{"compound": "Ca2Pd4As3", "space_group": "#119", "system": "(001) surface", "method": "DFT-PBEsol", "surface energy [J/m^2]": 0.87}